Calculated properties

At the HSE06 level, a Gd-for-Ga substitution in beta-gallium oxide (octahedral Ga site, neutral charge state) shows a radial distance R of the 3 nearest O atoms from Gd of 2.16 Å, a radial force constant kr between Gd and each of its 3 nearest O neighbours of 9.3 eV/Å², a separation between gadolinium and its 4th closest neighboring oxygen atom of 2.28 Å, a spring constant along the line from gadolinium to the 4th closest oxygen atom of 4.7 eV/Å², a Gd–O distance (5th to 6th nearest O atoms) of 2.31 Å and a k_stretch(Gd–O) for the 5th–6th nearest O of 3.6 eV/Å².